Calculated properties

According to r²SCAN with spin–orbit coupling, Na3NO4 in Pbca has a valence-band spin splitting Δ_v of 0.00 meV, a k-linear spin-splitting coefficient of the valence band of 0.00 eV Å, a spin-orbit-induced spin splitting in the conduction band of 0.00 meV and a spin-splitting strength α in the conduction band of 0.00 eV Å.
According to r²SCAN with spin–orbit coupling, LaAuOTe in No. 67 has a valence-band spin splitting Δ_v of 0.00 meV, a k-linear spin-splitting coefficient of the valence band of 0.00 eV Å, a spin-orbit-induced spin splitting in the conduction band of 0.00 meV and a spin-splitting strength α in the conduction band of 0.00 eV Å.
According to r²SCAN with spin–orbit coupling, K6TeO6 in R-3 has a valence-band spin splitting Δ_v of 0.00 meV, a k-linear spin-splitting coefficient of the valence band of 0.00 eV Å, a spin-orbit-induced spin splitting in the conduction band of 0.00 meV and a spin-splitting strength α in the conduction band of 0.00 eV Å.
At the r²SCAN with spin–orbit coupling level, RbIBr4 in No. 15 shows a valence-band spin splitting Δ_v of 0.00 meV, a k-linear spin-splitting coefficient of the valence band of 0.00 eV Å, a spin-orbit-induced spin splitting in the conduction band of 0.00 meV and a spin-splitting strength α in the conduction band of 0.00 eV Å.
At the r²SCAN with spin–orbit coupling level, Ba3Si2As4 in C2/c shows a valence-band spin splitting Δ_v of 0.00 meV, a k-linear spin-splitting coefficient of the valence band of 0.00 eV Å, a spin-orbit-induced spin splitting in the conduction band of 0.00 meV and a spin-splitting strength α in the conduction band of 0.00 eV Å.
According to r²SCAN with spin–orbit coupling, K2CeW3O12 in No. 166 has a valence-band spin splitting Δ_v of 0.00 meV, a k-linear spin-splitting coefficient of the valence band of 0.00 eV Å, a spin-orbit-induced spin splitting in the conduction band of 0.00 meV and a spin-splitting strength α in the conduction band of 0.00 eV Å.
At the r²SCAN with spin–orbit coupling level, Bi2TiO5 in No. 15 shows a valence-band spin splitting Δ_v of 0.00 meV, a k-linear spin-splitting coefficient of the valence band of 0.00 eV Å, a spin-orbit-induced spin splitting in the conduction band of 0.00 meV and a spin-splitting strength α in the conduction band of 0.00 eV Å.
At the r²SCAN with spin–orbit coupling level, Ca3GaN3 in No. 176 shows a valence-band spin splitting Δ_v of 0.00 meV, a k-linear spin-splitting coefficient of the valence band of 0.00 eV Å, a spin-orbit-induced spin splitting in the conduction band of 0.00 meV and a spin-splitting strength α in the conduction band of 0.00 eV Å.